| crystal | space group | method | result |
|---|---|---|---|
| C16H6S6 | No. 15 | r2SCAN+rVV10 | energy above hull (E_hull) 229 meV per atom; crystal binding energy relative to isolated atoms 5.41 eV/atom; volumetric mass density 1.86 g/cm^3 |
| PaLiNSe | No. 166 | r²SCAN | Se 4p orbital occupancy per atom 4.9; barycentre of the filled part of the Se 4p band referenced to the valence band edge Ev -3.79 eV |